When wurtzite AlN with Mg on 16.7% of the cation sites and Ta on 8.33% of the cation sites ((0001) film at +2% biaxial strain, one quasi-random Al36Mg8Ta4N48 cell, single domain) is calculated with r2SCAN+rVV10 (remark: this method missed its lab check), the piezoelectric modulus d33,f of a laterally clamped film along the surface normal is 10.55 pm/V.
We ran r2SCAN+rVV10 on wz-AlN with a cation-site Gd concentration of 33.3% ((0001) film at -3% biaxial strain, one quasi-random Al32Gd16N48 cell, single domain) (remark: this method missed its lab check) and found that its piezoelectric modulus d33,f of a laterally clamped film along the surface normal is 3.51 pm/V.
We ran DFT-r2SCAN on wurtzite AlN with Ca on 8.33% of the cation sites and Ti on 8.33% of the cation sites ((0001) film at +2% biaxial strain, one quasi-random Al40Ca4Ti4N48 cell, single domain) (remark: the same calculation in r2SCAN+rVV10 missed its lab check) and found that its piezoelectric modulus d33,f of a laterally clamped film along the surface normal is 8.48 pm/V.
We ran r2SCAN+rVV10 on Ca-substituted polar orthorhombic ZrO2 with Ca on 3.12% of cation sites and 1.56% of the O sites vacant to compensate it ((111) film at +1% biaxial strain, one quasi-random Zr31CaO63 cell, single domain, axis 1 the long one and 3 along the polarization as counted from fluorite) (remark: not checked against measurements) and found that its piezoelectric modulus d33,f of a laterally clamped film along the surface normal is -1.35 pm/V.
When Y-substituted polar orthorhombic HfO2 with Y on 6.25% of cation sites and 1.56% of the O sites vacant to compensate it ((001) film at -3% biaxial strain, one quasi-random Hf30Y2O63 cell, single domain, axis 1 the long one and 3 along the polarization as counted from fluorite) is calculated with DFT-r2SCAN (remark: not checked against measurements; functionals disagree widely), the piezoelectric modulus d33,f of a laterally clamped film along the surface normal is -0.88 pm/V.
We ran r2SCAN+rVV10 on wz-ZnO with a cation-site Be concentration of 25% ((0001) film at -3% biaxial strain, one quasi-random Zn36Be12O48 cell, single domain) (remark: this method missed its lab check; functionals disagree widely) and found that its piezoelectric modulus d33,f of a laterally clamped film along the surface normal is 1.53 pm/V.
We ran DFT-r2SCAN on polar orthorhombic (Pca21) Hf0.5Zr0.5O2 with Al on 6.25% of the cation sites and compensating vacancies on 1.56% of the O sites ((001) film at 0% biaxial strain, one quasi-random Hf15Zr15Al2O63 cell, single domain, axis 1 the long one and 3 along the polarization as counted from fluorite) (remark: not checked against measurements) and found that its piezoelectric modulus d33,f of a laterally clamped film along the surface normal is -2.92 pm/V.
When wz-GaN with a cation-site Sc concentration of 25% ((0001) film at +2% biaxial strain, one quasi-random Ga36Sc12N48 cell, single domain) is calculated with DFT (LDA) (remark: the same calculation in r2SCAN+rVV10 missed its lab check), the piezoelectric modulus d33,f of a laterally clamped film along the surface normal is 9.76 pm/V.
When Ca-substituted polar orthorhombic HfO2 with Ca on 3.12% of cation sites and 1.56% of the O sites vacant to compensate it ((001) film at +2% biaxial strain, one quasi-random Hf31CaO63 cell, single domain, axis 1 the long one and 3 along the polarization as counted from fluorite) is calculated with DFT-PBEsol (remark: not checked against measurements), the piezoelectric modulus d33,f of a laterally clamped film along the surface normal is -5.57 pm/V.
When O-substituted wurtzite AlN (anion-site fraction 6.25%) with compensating cation vacancies (cation-site fraction 2.08%) ((0001) film at 0% biaxial strain, Al47N45O3 cell, single domain) is calculated with DFT (LDA) (remark: the same calculation in r2SCAN+rVV10 missed its lab check), the piezoelectric modulus d33,f of a laterally clamped film along the surface normal is 4.59 pm/V.
We ran DFT-r2SCAN on wz-AlN with a cation-site In concentration of 8.33% ((0001) film at +1% biaxial strain, one quasi-random Al44In4N48 cell, single domain) (remark: the same calculation in r2SCAN+rVV10 missed its lab check) and found that its piezoelectric modulus d33,f of a laterally clamped film along the surface normal is 4.57 pm/V.
We ran DFT-r2SCAN on charge-compensated W-doped polar orthorhombic Hf0.5Zr0.5O2 (Pca2_1) with W on 12.5% and vacancies on 6.25% of the cation sites (stress-free, one quasi-random Zr14Hf12W4O64 cell, single domain, axis 1 the long one and 3 along the polarization as counted from fluorite) (remark: not checked against measurements; the polar phase is strongly distorted; functionals disagree widely) and found that its thin-film piezoelectric coefficient d33,f along c, substrate-clamped is -4.25 pm/V.
When Er-substituted polar orthorhombic Hf0.5Zr0.5O2 with Er on 6.25% of cation sites and 1.56% of the O sites vacant to compensate it ((001) film at +2% biaxial strain, one quasi-random Hf15Zr15Er2O63 cell, single domain, axis 1 the long one and 3 along the polarization as counted from fluorite) is calculated with r2SCAN+rVV10 (remark: not checked against measurements), the piezoelectric modulus d33,f of a laterally clamped film along the surface normal is -5.73 pm/V.
When wz-AlN with a cation-site Sc concentration of 33.3% ((0001) film at -2% biaxial strain, one quasi-random Al32Sc16N48 cell, single domain) is calculated with DFT (LDA) (remark: not checked against measurements), the piezoelectric modulus d33,f of a laterally clamped film along the surface normal is 8.30 pm/V.
We ran DFT-r2SCAN on wz-GaN with a cation-site In concentration of 16.7% ((0001) film at -3% biaxial strain, one quasi-random Ga40In8N48 cell, single domain) (remark: the same calculation in r2SCAN+rVV10 missed its lab check) and found that its piezoelectric modulus d33,f of a laterally clamped film along the surface normal is 1.17 pm/V.
We ran DFT-r2SCAN on Al0.75Sc0.25N (wurtzite), Si content 6.25% of cation sites, compensating cation vacancies 2.08% of cation sites ((0001) film at -1% biaxial strain, one quasi-random Al32Sc12Si3N48 cell, single domain) (remark: the same calculation in r2SCAN+rVV10 missed its lab check) and found that its piezoelectric modulus d33,f of a laterally clamped film along the surface normal is 6.99 pm/V.
When wurtzite AlN with Sc on 16.7% of the cation sites ((0001) film at +2% biaxial strain, one quasi-random Al40Sc8N48 cell, single domain) is calculated with DFT-PBEsol (remark: not checked against measurements), the piezoelectric modulus d33,f of a laterally clamped film along the surface normal is 13.27 pm/V.
When polar o-phase (Pca21) ZrO2 containing uncompensated O vacancies at a site concentration of 1.56% ((001) film at -2% biaxial strain, Zr32O63 cell, single domain, axis 1 the long one and 3 along the polarization as counted from fluorite) is calculated with DFT-PBEsol (remark: not checked against measurements), the piezoelectric modulus d33,f of a laterally clamped film along the surface normal is -2.98 pm/V.
We ran DFT-PBEsol on wz-AlN with a cation-site B concentration of 16.7% ((0001) film at 0% biaxial strain, one quasi-random Al40B8N48 cell, single domain) (remark: the same calculation in r2SCAN+rVV10 missed its lab check) and found that its piezoelectric modulus d33,f of a laterally clamped film along the surface normal is 3.61 pm/V.
We ran r2SCAN+rVV10 on polar orthorhombic (Pca21) ZrO2 with Si on 6.25% of the cation sites ((001) film at -2% biaxial strain, one quasi-random Zr30Si2O64 cell, single domain, axis 1 the long one and 3 along the polarization as counted from fluorite) (remark: not checked against measurements; functionals disagree widely) and found that its piezoelectric modulus d33,f of a laterally clamped film along the surface normal is -2.94 pm/V.
When wurtzite AlN with Si on 6.25% of the cation sites and compensating vacancies on 2.08% of the cation sites ((0001) film at -3% biaxial strain, one quasi-random Al44Si3N48 cell, single domain) is calculated with DFT-PBEsol (remark: the same calculation in r2SCAN+rVV10 missed its lab check), the piezoelectric modulus d33,f of a laterally clamped film along the surface normal is 2.56 pm/V.
When Sr-substituted polar orthorhombic ZrO2 with Sr on 3.12% of cation sites and 1.56% of the O sites vacant to compensate it ((111) film at -1% biaxial strain, one quasi-random Zr31SrO63 cell, single domain, axis 1 the long one and 3 along the polarization as counted from fluorite) is calculated with DFT-r2SCAN (remark: not checked against measurements), the piezoelectric modulus d33,f of a laterally clamped film along the surface normal is -3.93 pm/V.
We ran DFT-PBEsol on wz-AlN with a cation-site Lu concentration of 8.33% ((0001) film at +1% biaxial strain, one quasi-random Al44Lu4N48 cell, single domain) (remark: the same calculation in r2SCAN+rVV10 missed its lab check) and found that its piezoelectric modulus d33,f of a laterally clamped film along the surface normal is 7.27 pm/V.
We ran r2SCAN+rVV10 on wz-AlN with a cation-site B concentration of 4.17% ((0001) film at 0% biaxial strain, one quasi-random Al46B2N48 cell, single domain) (remark: this method missed its lab check) and found that its piezoelectric modulus d33,f of a laterally clamped film along the surface normal is 3.74 pm/V.